Calculated properties

α-quartz SiO2 (P3221), Zr on Si's site next to interstitial H, charge 0, spin 1/2, about C1 symmetry, nucleus: H with 1 O at 0.98 Å, part of the defect, 2.86 Å from the atom with the most spin
functional: DD-PBE0 on HSE06 geometries
remark: this charge is never the stable one
¹H Fermi contact coupling: 55.1 MHz
axial component b of the ¹H hyperfine tensor (with A∥ = a + 2b): 2.29 MHz
integrated spin magnetization in the atom's Voronoi volume: 0.021 electrons

a-InGaZnO4 (cooling rate 270 K/ps), O atom (bonded to 2 Ga and 1 Zn; 3.37 Å from the defect) at an O vacancy (charge +2; the missing O was bonded to 1 In and 2 Zn; nearest metals Zn at 2.6 Å, Zn at 2.7 Å, In at 3.1 Å, Zn at 3.5 Å and Ga at 3.6 Å)
functional: DFT-r2SCAN
remark: not checked against measurements; a learned potential made the glass; includes a lasting rearrangement of the glass; without the cell's charged background, about 0.2 eV higher per unit of positive charge; with the core hole its sign may differ
ΔE_B(O 1s, initial state) with respect to the pristine-film O average: -0.23 eV
initial-state oxygen 1s core-electron binding energy minus that of the same atom without the defect: 0.40 eV

Ru (P63/mmc)
functional: DFT-PBEsol
volume per atom: 13.3 Å3/atom